Relaxed structures from a DFT study of Sb on Ir's site at the 1/2⟨110⟩ edge dislocation in Ir (Fm-3m)

They can include metastable forms and reference structures, such as a clean host or a free molecule. Learned potentials proposed many of the starting structures, and made any amorphous part.

The defect in the perfect supercell (Ir287Sb), relaxed in PBEsol with the first 48 atoms held:
288
Lattice="21.6691 0 0 10.8345 19.9043 0 0 0 9.383" pbc="T T T"
Ir 5.417 6.635 0
Ir 8.126 6.635 0
Ir 10.835 6.635 0
Ir 13.543 6.635 0
Ir 9.48 2.212 0.782
Ir 17.606 8.846 0.782
Ir 20.315 8.846 0.782
Ir 23.023 8.846 0.782
Ir 20.315 15.481 0.782
Ir 8.126 4.423 1.564
Ir 10.835 4.423 1.564
Ir 18.96 11.058 1.564
Ir 21.669 11.058 1.564
Ir 9.48 0 2.346
Ir 6.772 6.635 2.346
Ir 9.48 6.635 2.346
Ir 12.189 6.635 2.346
Ir 20.315 13.27 2.346
Ir 16.252 8.846 3.128
Ir 18.96 8.846 3.128
Ir 21.669 8.846 3.128
Ir 24.378 8.846 3.128
Ir 9.48 4.423 3.91
Ir 20.315 11.058 3.91
Ir 5.417 6.635 4.692
Ir 8.126 6.635 4.692
Ir 10.835 6.635 4.692
Ir 13.543 6.635 4.692
Ir 9.48 2.212 5.473
Ir 17.606 8.846 5.473
Ir 20.315 8.846 5.473
Ir 23.023 8.846 5.473
Ir 20.315 15.481 5.473
Ir 8.126 4.423 6.255
Ir 10.835 4.423 6.255
Ir 18.96 11.058 6.255
Ir 21.669 11.058 6.255
Ir 9.48 0 7.037
Ir 6.772 6.635 7.037
Ir 9.48 6.635 7.037
Ir 12.189 6.635 7.037
Ir 20.315 13.27 7.037
Ir 16.252 8.846 7.819
Ir 18.96 8.846 7.819
Ir 21.669 8.846 7.819
Ir 24.378 8.846 7.819
Ir 9.48 4.423 8.601
Ir 20.315 11.058 8.601
Ir 0.023 0.037 0.011
Ir 2.717 0.005 0.001
Ir 5.422 0.003 0
Ir 8.129 0 -0.001
Ir 10.832 0 0
Ir 13.538 0.004 0.001
Ir 16.242 0.004 0.001
Ir 18.938 0.035 0.01
Ir 16.251 6.637 0
Ir 18.96 6.637 -0.001
Ir 21.669 6.637 0
Ir 24.379 6.637 0
Ir 8.123 13.26 0.002
Ir 10.836 13.261 0.002
Ir 13.545 13.268 -0.001
Ir 16.253 13.268 0
Ir 18.961 13.269 -0.001
Ir 21.668 13.269 0
Ir 24.375 13.268 0
Ir 27.084 13.267 0
Ir 1.365 2.232 0.787
Ir 4.069 2.215 0.782
Ir 6.773 2.213 0.783
Ir 12.187 2.212 0.783
Ir 14.892 2.215 0.783
Ir 17.594 2.23 0.786
Ir 20.315 2.221 0.782
Ir 6.771 8.845 0.783
Ir 9.48 8.844 0.782
Ir 12.189 8.845 0.783
Ir 14.897 8.845 0.783
Ir 25.732 8.846 0.783
Ir 9.479 15.445 0.808
Ir 12.19 15.48 0.78
Ir 14.901 15.481 0.779
Ir 17.609 15.481 0.781
Ir 23.021 15.48 0.782
Ir 25.728 15.48 0.78
Ir 28.439 15.479 0.781
Ir 2.708 4.423 1.563
Ir 5.419 4.426 1.564
Ir 13.541 4.426 1.564
Ir 16.252 4.421 1.563
Ir 18.961 4.43 1.563
Ir 21.669 4.431 1.563
Ir 8.124 11.052 1.565
Ir 10.836 11.052 1.565
Ir 13.544 11.057 1.563
Ir 16.253 11.057 1.563
Ir 24.377 11.056 1.564
Ir 27.085 11.057 1.563
Ir 10.855 17.693 1.594
Ir 13.549 17.694 1.57
Ir 16.259 17.693 1.566
Ir 18.962 17.692 1.563
Ir 21.666 17.693 1.564
Ir 24.37 17.692 1.567
Ir 27.079 17.694 1.572
Ir 29.772 17.692 1.598
Ir 1.362 0.006 2.346
Ir 4.067 0.002 2.345
Ir 6.774 0.001 2.346
Ir 12.186 0.001 2.346
Ir 14.893 0.002 2.345
Ir 17.598 0.007 2.346
Ir 20.314 0.001 2.342
Ir 4.063 6.634 2.346
Ir 14.898 6.634 2.346
Ir 17.605 6.637 2.345
Ir 20.315 6.635 2.347
Ir 23.025 6.637 2.345
Ir 12.19 13.268 2.346
Ir 14.9 13.268 2.345
Ir 17.607 13.269 2.345
Ir 23.023 13.269 2.345
Ir 25.73 13.268 2.346
Ir 28.44 13.267 2.347
Ir 9.48 13.252 2.358
Ir 2.713 2.215 3.131
Ir 5.419 2.213 3.128
Ir 8.126 2.212 3.128
Ir 10.834 2.212 3.128
Ir 13.54 2.213 3.128
Ir 16.247 2.214 3.131
Ir 18.958 2.215 3.122
Ir 21.672 2.216 3.123
Ir 5.418 8.847 3.128
Ir 8.126 8.844 3.129
Ir 10.834 8.844 3.129
Ir 13.543 8.847 3.128
Ir 10.838 15.478 3.135
Ir 13.548 15.478 3.125
Ir 16.255 15.48 3.126
Ir 18.961 15.481 3.127
Ir 21.668 15.481 3.127
Ir 24.374 15.479 3.127
Ir 27.081 15.478 3.127
Ir 29.792 15.477 3.135
Ir 4.065 4.425 3.91
Ir 6.772 4.423 3.91
Ir 12.188 4.423 3.91
Ir 14.895 4.425 3.91
Ir 17.605 4.426 3.909
Ir 20.315 4.422 3.91
Ir 23.025 4.426 3.909
Ir 6.77 11.055 3.91
Ir 9.48 11.059 3.909
Ir 12.19 11.055 3.91
Ir 14.899 11.056 3.909
Ir 17.607 11.058 3.909
Ir 23.023 11.058 3.909
Ir 25.73 11.056 3.91
Ir 12.213 17.692 3.909
Ir 14.909 17.693 3.909
Ir 17.609 17.693 3.909
Ir 20.315 17.693 3.909
Ir 23.02 17.692 3.91
Ir 25.721 17.692 3.91
Ir 28.417 17.693 3.91
Ir 31.149 17.693 3.91
Ir 0.003 0.004 4.684
Ir 2.713 0.003 4.692
Ir 5.42 0.002 4.692
Ir 8.127 0.001 4.692
Ir 10.834 0.001 4.692
Ir 13.54 0.001 4.692
Ir 16.247 0.003 4.694
Ir 18.957 0.003 4.684
Ir 16.252 6.634 4.691
Ir 18.96 6.637 4.69
Ir 21.669 6.637 4.69
Ir 24.377 6.634 4.691
Ir 8.123 13.265 4.696
Ir 10.837 13.266 4.697
Ir 13.548 13.267 4.688
Ir 16.254 13.269 4.691
Ir 18.961 13.27 4.691
Ir 21.669 13.269 4.691
Ir 24.375 13.268 4.691
Ir 27.081 13.267 4.688
Ir 1.355 2.214 5.472
Ir 4.064 2.213 5.473
Ir 6.772 2.212 5.474
Ir 12.188 2.212 5.474
Ir 14.895 2.213 5.474
Ir 17.605 2.213 5.473
Ir 20.315 2.229 5.461
Ir 6.77 8.844 5.474
Ir 9.48 8.846 5.473
Ir 12.19 8.844 5.474
Ir 14.897 8.848 5.473
Ir 25.732 8.847 5.474
Ir 9.481 15.48 5.477
Ir 12.197 15.474 5.473
Ir 14.902 15.479 5.474
Ir 17.609 15.481 5.473
Ir 23.021 15.48 5.473
Ir 25.727 15.479 5.474
Ir 28.433 15.475 5.473
Ir 10.858 17.693 6.222
Ir 13.551 17.692 6.247
Ir 27.08 17.692 6.249
Ir 29.774 17.692 6.226
Ir 2.709 4.424 6.255
Ir 5.418 4.425 6.255
Ir 13.542 4.424 6.256
Ir 16.25 4.424 6.255
Ir 18.959 4.428 6.254
Ir 21.671 4.429 6.254
Ir 8.126 11.05 6.256
Ir 10.834 11.051 6.256
Ir 13.543 11.06 6.256
Ir 16.254 11.056 6.255
Ir 24.376 11.055 6.255
Ir 27.087 11.059 6.256
Ir 16.259 17.693 6.252
Ir 18.963 17.692 6.255
Ir 21.667 17.693 6.255
Ir 24.371 17.693 6.253
Ir 1.355 0.002 7.038
Ir 4.066 0.001 7.039
Ir 6.774 0.001 7.037
Ir 12.186 0.001 7.038
Ir 14.894 0 7.039
Ir 17.605 0.002 7.039
Ir 20.316 0.036 7.011
Ir 4.063 6.635 7.036
Ir 14.897 6.636 7.037
Ir 17.605 6.636 7.036
Ir 20.315 6.637 7.037
Ir 23.024 6.636 7.036
Ir 28.429 13.25 7.032
Ir 9.48 13.26 7.037
Ir 12.2 13.251 7.033
Ir 14.903 13.267 7.036
Ir 17.608 13.269 7.036
Ir 23.022 13.269 7.036
Ir 25.726 13.267 7.037
Ir 2.71 2.214 7.819
Ir 5.419 2.213 7.819
Ir 8.126 2.212 7.819
Ir 10.834 2.212 7.82
Ir 13.541 2.212 7.819
Ir 16.25 2.214 7.82
Ir 18.959 2.22 7.817
Ir 21.672 2.221 7.817
Ir 5.416 8.844 7.819
Ir 8.126 8.844 7.819
Ir 10.835 8.844 7.82
Ir 13.544 8.845 7.819
Ir 10.857 15.446 7.809
Ir 29.771 15.444 7.808
Ir 13.553 15.477 7.818
Ir 16.257 15.477 7.818
Ir 18.962 15.482 7.819
Ir 21.666 15.481 7.819
Ir 24.372 15.478 7.819
Ir 27.077 15.477 7.818
Ir 4.065 4.425 8.601
Ir 6.773 4.423 8.601
Ir 12.188 4.423 8.601
Ir 14.896 4.425 8.601
Ir 17.605 4.429 8.599
Ir 20.315 4.426 8.599
Ir 23.025 4.429 8.599
Ir 6.77 11.052 8.603
Ir 9.48 11.056 8.603
Ir 12.19 11.052 8.603
Ir 14.899 11.056 8.602
Ir 17.607 11.058 8.601
Ir 23.022 11.058 8.601
Ir 25.73 11.056 8.601
Ir 12.238 17.693 8.6
Ir 14.919 17.693 8.599
Ir 17.602 17.693 8.6
Ir 20.315 17.693 8.601
Ir 23.027 17.693 8.602
Ir 25.71 17.692 8.603
Ir 28.392 17.692 8.602
Sb 31.149 17.693 8.601
